Computed values

[r²SCAN+rVV10] B2C17N5 [Cm, #8]: ΔH_f = -0.13 eV/atom
[hybrid DFT (HSE06)] Ba2Sr2Sn3O10 [Cmce, #64]: calculated E_g^dir = 3.34 eV, calculated energy gap including spin-orbit interaction = 3.30 eV
[DFT (r2SCAN)] NiZn20Si19P40 [P1, #1]: rigidity modulus = 52 GPa, elastic modulus (E) = 132 GPa
[DFT (r2SCAN)] Ti5ON3 [R3m, #160]: ΔH_f = -1.94 eV/atom